{"compound": "Sr₂CaAg₂", "space_group": "P4/mbm, no. 127", "method": "HISS", "mean density of states in a window of roughly ±0.4 eV centred on EF [states/eV per atom]": 0.571}
{"compound": "ThAsS", "space_group": "P4/nmm, no. 129", "system": "neutral interstitial C atom, simulation box of 24 atoms", "method": "LDA", "mean density of states in a window of roughly ±0.4 eV centred on EF [states/eV per atom]": 0.284}
{"compound": "Ti₄NbAl₁₁", "space_group": "P4mm, no. 99", "method": "r²SCAN", "mean density of states in a window of roughly ±0.4 eV centred on EF [states/eV per atom]": 0.400}
{"compound": "TaMn₂Ge", "space_group": "P4/mmm, no. 123", "method": "LDA", "mean density of states in a window of roughly ±0.4 eV centred on EF [states/eV per atom]": 0.932, "spin polarization near the Fermi level [%]": -33.20, "max. atomic spin moment ms [μB]": 0.459}
{"compound": "quadruple perovskite CaCu3Mn4O12", "space_group": "Im-3", "system": "neutral O vacancy, 40-atom cell", "method": "GGA-PBEsol", "mean density of states in a window of roughly ±0.4 eV centred on EF [states/eV per atom]": 0.222, "spin polarization near the Fermi level [%]": 11.33, "total spin magnetic moment of the cell [μB]": 19.94, "max. atomic spin moment ms [μB]": 2.620}
{"compound": "Sc12ZnIn3", "space_group": "P4/mmm", "system": "Pb substituting for In (site 2 of 2), 1 in 6", "method": "HSE", "mean density of states in a window of roughly ±0.4 eV centred on EF [states/eV per atom]": 1.173}
{"compound": "Y₂Ni₆AlTl₃", "space_group": "C2/m, no. 12", "method": "r²SCAN", "mean density of states in a window of roughly ±0.4 eV centred on EF [states/eV per atom]": 0.822, "mixing energy relative to YNi₃Al₂ and YNi₃Tl₂ in the Cmmm structure [meV atom⁻¹]": 5.190}
{"compound": "hcp Ru", "space_group": "P63/mmc", "method": "r²SCAN", "mean density of states in a window of roughly ±0.4 eV centred on EF [states/eV per atom]": 0.781}